DFT results

Formula & Symmetry & Case & Functional & Remark & Result \\
\hline
SnMn$_2$ZnO$_6$ & R3 & N dopant on an O site ($\mathrm{N_{O}}$) (3-fold site), 1/24 substitution & HSE06 & doubtful & calculated largest E$_g$ near the Fermi energy 0.443 eV \\
Cu$_5$Pt$_7$ & C2 & Ni dopant on a Pt site ($\mathrm{Ni_{Pt}}$) (site 3 of 5), 1/21 substitution & r²SCAN & - & lattice constant a 8.893 Å; length of lattice vector b 8.117 Å; c-axis lattice parameter 4.642 Å; doped-site bond distance d$_{avg}$, averaged over the 12 nearest neighbours 2.684 Å; change in cell volume per atom -0.911 % \\
Pb$_2$SnSr$_3$Ba$_3$Ge$_3$ & C2 & - & AM05 & - & DOS near E$_F$ (about ±0.4 eV) 0.412 states/eV per atom \\
NbHfAlO$_6$ & P4$_2$nm & (100)-oriented surface, 7.0 Å thick film & HISS+SOC & - & calculated minimum vertical band gap 4.902 eV \\